Crystal & Symmetry & System & Theory & Remark & Result \\
\hline
alpha-quartz SiO$_2$ & - & Cu–C defect pair (Cu$_{\mathrm{i}}$–C$_{\mathrm{O}}$), net spin 0 μB at charge +3 and 1 μB at charge +2, in a metastable form at charge +2 & r²SCAN & the same atoms are lower as another defect; a lower electronic state was found; the pair isn't bound at some charges; an unsure charge correction; one vibration describes it poorly; such values missed their lab check & Huang Rhys factor (charge +3, from the geometry of charge +2) 64; effective phonon energy (charge +3, along the +3/+2 configuration coordinate) 15 meV; Huang Rhys factor (charge +2, from the geometry of charge +3) 60; effective phonon energy (charge +2, along the +3/+2 configuration coordinate) 19 meV; emission width at 0 K (electron capture at charge +3) 0.55 eV \\
zinc blende CdTe & F$\bar{4}$3m, No. 216 & Te vacancy, net spin 1 μB at charge +1 and 0 μB at charge 0 & DD-r2SCAN & one charge is never the lowest (negative U); one vibration describes it poorly; such values missed their lab check & Huang Rhys factor (charge +1, from the geometry of charge 0) 120; effective phonon energy (charge +1, along the +1/0 configuration coordinate) 5 meV; Huang Rhys factor (charge 0, from the geometry of charge +1) 91; effective phonon energy (charge 0, along the +1/0 configuration coordinate) 14 meV \\
InGaZnO4 & P2/m & Sn on In's site next to interstitial O, with its cations ordered, on the In site with 6 O neighbours at a mean 2.19 Å, net spin 1 μB at charge 0 and 0 μB at charge -1 & r²SCAN & one charge is never the lowest (negative U); a lower electronic state was found; it has rearranged away from the named sites; the pair isn't bound at some charges; one vibration describes it poorly; such values missed their lab check & Huang Rhys factor (charge 0, from the geometry of charge -1) 30; effective phonon energy (charge 0, along the 0/-1 configuration coordinate) 19 meV; Huang Rhys factor (charge -1, from the geometry of charge 0) 48; effective phonon energy (charge -1, along the 0/-1 configuration coordinate) 33 meV \\
wurtzite ZnO & P6$_3$mc, No. 186 & Te dopant on an O site, net spin 0 μB at charge +2 and 1 μB at charge +1 & r²SCAN & one vibration describes it poorly; one charge would lose its carrier to a band; from an extrapolated curve; such values missed their lab check & Huang Rhys factor (charge +2, from the geometry of charge +1) 16; Huang Rhys factor (charge +1, from the geometry of charge +2) 60 \\
beta-Si$_3$N$_4$ & - & H–C defect pair (H$_{\mathrm{i}}$–C$_{\mathrm{N}}$), on the N site with 3 Si neighbours at a mean 1.73 Å, net spin 0 μB at charge +2 and 1 μB at charge +1, in a metastable form at charge +1 & HSE06 & a lower electronic state was found; one charge is never the lowest (negative U); the pair isn't bound at some charges; one vibration describes it poorly; such values missed their lab check & Huang Rhys factor (charge +2, from the geometry of charge +1) 18; effective phonon energy (charge +2, along the +2/+1 configuration coordinate) 72 meV; Huang Rhys factor (charge +1, from the geometry of charge +2) 69; effective phonon energy (charge +1, along the +2/+1 configuration coordinate) 46 meV; emission width at 0 K (electron capture at charge +2) 0.75 eV \\
alpha-Al2O3 & R-3c & C on O's site, net spin 1 μB at charge +1 and 2 μB at charge 0 & HISS & one charge is never the lowest (negative U); a lower electronic state was found; one vibration describes it poorly; such values missed their lab check & Huang Rhys factor (charge +1, from the geometry of charge 0) 23; effective phonon energy (charge +1, along the +1/0 configuration coordinate) 82 meV; Huang Rhys factor (charge 0, from the geometry of charge +1) 97; effective phonon energy (charge 0, along the +1/0 configuration coordinate) 55 meV \\
monoclinic ZrO2 & P21/c & Cd on Zr's site, net spin 0 μB at charge 0 and 1 μB at charge -1 & DD-r2SCAN & a lower electronic state was found; one charge is never the lowest (negative U); one vibration describes it poorly; from an extrapolated curve; such values missed their lab check & Huang Rhys factor (charge -1, from the geometry of charge 0) 140 \\
diamond cubic Si & Fd-3m & As on Si's site next to Sb on Si's site, net spin 1 μB at charge +1 and 0 μB at charge 0 & HISS & it has rearranged away from the named sites; the pair isn't bound at some charges; one vibration describes it poorly; from an extrapolated curve; such values missed their lab check & Huang Rhys factor (charge 0, from the geometry of charge +1) 21 \\
zinc-blende ZnSe & F-43m & vacancy of Se, net spin 0 μB at charge +2 and 1 μB at charge +1 & r²SCAN & one charge is never the lowest (negative U); one vibration describes it poorly; such values missed their lab check & Huang Rhys factor (charge +2, from the geometry of charge +1) 91; effective phonon energy (charge +2, along the +2/+1 configuration coordinate) 11 meV; effective phonon energy (charge +1, along the +2/+1 configuration coordinate) 11 meV; emission width at 0 K (hole capture at charge +1) 0.26 eV \\
molybdenite (MoS$_2$) & P6$_3$/mmc, No. 194 & H at an interstitial site, net spin 0 μB at charge +1 and 1 μB at charge 0 & r²SCAN & one vibration describes it poorly; from an extrapolated curve; such values missed their lab check & Huang Rhys factor (charge 0, from the geometry of charge +1) 7.2 \\
4H-SiC & - & H–vacancy defect pair (H$_{\mathrm{i}}$–V$_{\mathrm{C}}$), on the hexagonal site of C, net spin 0 μB at charge +3 and 1 μB at charge +2, in a metastable form at charge +3 & HISS & one charge is never the lowest (negative U); one vibration describes it poorly; such values missed their lab check & Huang Rhys factor (charge +3, from the geometry of charge +2) 11; effective phonon energy (charge +3, along the +3/+2 configuration coordinate) 62 meV; Huang Rhys factor (charge +2, from the geometry of charge +3) 6.2; effective phonon energy (charge +2, along the +3/+2 configuration coordinate) 130 meV \\
C-type Y$_2$O$_3$ & - & Ge dopant on an Y site, on the Y site with 6 O neighbours at a mean 2.28 Å, net spin 0 μB at charge +1 and 1 μB at charge 0 & DD-r2SCAN & one charge is never the lowest (negative U); one vibration describes it poorly; such values missed their lab check & Huang Rhys factor (charge +1, from the geometry of charge 0) 39; effective phonon energy (charge +1, along the +1/0 configuration coordinate) 69 meV; effective phonon energy (charge 0, along the +1/0 configuration coordinate) 26 meV \\
hexagonal La$_2$O$_3$ & P$\bar{3}$m1, No. 164 & N dopant on an O site, net spin 0 μB at charge +1 and 1 μB at charge 0, in a metastable form at charge +1 & DD-r2SCAN & one charge is never the lowest (negative U); a lower electronic state was found; one vibration describes it poorly; such values missed their lab check & Huang Rhys factor (charge +1, from the geometry of charge 0) 48; effective phonon energy (charge +1, along the +1/0 configuration coordinate) 48 meV; Huang Rhys factor (charge 0, from the geometry of charge +1) 120; effective phonon energy (charge 0, along the +1/0 configuration coordinate) 32 meV \\
wurtzite GaN & P6$_3$mc, No. 186 & F–vacancy defect pair (F$_{\mathrm{i}}$–V$_{\mathrm{Ga}}$), net spin 0 μB at charge -2 and 1 μB at charge -3 & DD-r2SCAN & a lower electronic state was found; one charge is never the lowest (negative U); one vibration describes it poorly; from an extrapolated curve; such values missed their lab check & Huang Rhys factor (charge -3, from the geometry of charge -2) 130 \\
zinc-blende SiGe & F-43m & interstitial H next to interstitial O, an ordered alloy, net spin 0 μB at charge +1 and 1 μB at charge 0, in a metastable form at charge +1 & DD-r2SCAN & one charge is never the lowest (negative U); one vibration describes it poorly; such values missed their lab check & Huang Rhys factor (charge +1, from the geometry of charge 0) 19; effective phonon energy (charge +1, along the +1/0 configuration coordinate) 39 meV; Huang Rhys factor (charge 0, from the geometry of charge +1) 4.8; effective phonon energy (charge 0, along the +1/0 configuration coordinate) 43 meV; emission width at 0 K (electron capture at charge +1) 0.04 eV \\
hafnon (HfSiO$_4$) & - & F dopant on an O site, net spin 0 μB at charge +1 and 1 μB at charge 0 & DD-r2SCAN & one charge is never the lowest (negative U); one vibration describes it poorly; such values missed their lab check & Huang Rhys factor (charge +1, from the geometry of charge 0) 54; effective phonon energy (charge +1, along the +1/0 configuration coordinate) 63 meV; Huang Rhys factor (charge 0, from the geometry of charge +1) 25; effective phonon energy (charge 0, along the +1/0 configuration coordinate) 42 meV; emission width at 0 K (hole capture at charge 0) 0.66 eV \\